DFT results

Formula	Space group	Case	Theory	Remark	Result
amorphous Ga-Zn-O with Ga:Zn = 1:1	-	O atom (bonded to 1 Ga and 3 Zn; 3.50 Å from the defect) at an O vacancy (charge 0; the missing O was bonded to 2 Ga and 2 Zn; nearest metals Zn at 1.7 Å, Ga at 1.8 Å, Ga at 1.8 Å, Zn at 2.6 Å and Zn at 3.1 Å)	r2SCAN	not checked against measurements; a learned potential made the glass; with the core hole its sign may differ	ΔEB(O 1s, initial state) with respect to the pristine-film O average 0.48 eV; initial-state O 1s core-level shift (CLS) from the same atom's binding energy in the pristine structure 0.11 eV
Al3Zr4	P6/mmm	aluminum-on-zirconium antisite defect (AlZr), 2e sublattice of Zr	r2SCAN + dilute-defect thermodynamics	not checked against measurements	effective defect formation energy in the stoichiometric compound at low temperature 1.64 eV
attack of HF2⁻ on Si(OH)3-OSn(OH)3 (a cluster representing tin silicate) that breaks the Si–O bond in water	-	plus 3 explicit H2O, etchant conc. 1 M, proceeding associatively	B3LYP-D4/C-PCM	this method missed its lab check; the metal has fewer neighbors than in many solids, so may react far more easily than its film; the metal may hold too few waters; forms with a further bridge, which can be much lower, were left out	ΔG(lower → upper point) at T = 25 °C using the barrier-determining pair from ωB97M-V 56.0 kJ mol⁻¹
Ru(0001) (clean surface)	-	reaction [CHO2]* + HfCl4 → Cl* + [CHO2]HfCl3* at a full inhibitor layer of HCOOH (bound by HCOOH → CHO2* + ½ H2; 7.6 per nm²), cell footprint 1.57 nm²	rev-vdW-DF2//r2SCAN+rVV10	not checked against measurements	reaction energy to the adsorbed products, relative to the separated reactants -0.97 eV
N2H4(ad) → 2 NH2(ad) on Mo(110) (NH precoverage: 7.1 nm⁻²)	-	1.12 nm² of surface per periodic cell	harmonic transition-state theory on r2SCAN+rVV10//rev-vdW-DF2	the same calculation in rev-vdW-DF2 missed its lab check on clean surfaces' barriers; the layer has a lower arrangement that the search missed; the search may have missed a lower arrangement of the layer	base-10 logarithm of the forward reaction rate constant in s⁻¹ at 200 °C 10.3; base-10 logarithm of the forward reaction rate constant in s⁻¹ at 300 °C 10.9; base-10 logarithm of the forward reaction rate constant in s⁻¹ at 400 °C 11.3; log10 of the reverse reaction rate per site in s⁻¹ at unit coverages and 300 °C -17.1
nitrogen–germanium neutral-atom pair in isolation	-	lowest state identified, negative values mean the germanium end is negative	scalar-relativistic r2SCAN	-	dipole moment function μ(R) at R = 0.4 Å 3.46 D; dipole moment function μ(R) at R = 0.45 Å 4.08 D; dipole moment function μ(R) at R = 0.5 Å 4.53 D; dipole moment function μ(R) at R = 0.6 Å 4.84 D; dipole moment function μ(R) at R = 0.7 Å -2.52 D; dipole moment function μ(R) at R = 0.8 Å -1.15 D
gaseous Sn(CH2SiMe3)Cl2	-	name: dichloro(trimethylsilylmethyl)tin	ωB97M-V//ωB97X-D3(BJ)	not checked against measurements	adiabatic electron affinity (EA_a) 3.19 eV
gas-phase reaction InCl2Br → InCl2 + Br	-	-	PBE0-D3(BJ)	not checked against measurements	enthalpy of bond dissociation at 298 K 304.8 kJ mol⁻¹; entropy of reaction at 298 K and 1 bar 132 J/(mol K)
silyl-transfer reaction In(CH3)3 + SiH2Cl2 → In(SiHCl2)(CH3)2 + CH4 in the gas phase	-	-	CCSD(T)//ωB97X-D3(BJ)	not checked against measurements	reaction enthalpy ΔHr (298 K) -47.4 kJ mol⁻¹
In-Ga-Zn oxide (amorphous, 3:1:2 metal atomic ratio)	-	O atom (of a hydroxyl; neighbours In at 2.17 Å (which has 6 O), In at 2.27 Å (5 O); H at 0.966 Å; 0.97 Å from the defect) at an O vacancy holding two H (charge +2; as one H on metal and a hydroxyl; the missing O was bonded to 2 In and 1 Ga; nearest metals Ga at 1.8 Å, In at 2.2 Å, In at 2.4 Å, Ga at 3.4 Å and Zn at 3.5 Å)	r2SCAN ΔSCF	a learned potential made the glass; without the cell's charged background, about 0.2 eV higher per unit of positive charge	ΔEB(O 1s) with respect to the pristine-film O average 1.26 eV
gaseous MnCl2	-	name: manganese dichloride	ωB97X-D3(BJ)	-	zero-point energy 0.061 eV
reaction HCN* → CN* + H* on Si-terminated ZrSi2(021) (axes c < a < b)	-	-	rev-vdW-DF2	not checked against measurements	ΔE_rxn (species adsorbed separately) -0.09 eV